| crystal | space group | case | functional | result |
|---|---|---|---|---|
| tetragonal CaCuLi3Te3 | I-4m2, No. 119 | (110) surface | r²SCAN+rVV10 | γ_surf 0.5 J/m2 |
| monoclinic N5PrWZn3 | P21, No. 4 | - | r²SCAN | formation energy per atom -0.6 eV atom⁻¹ |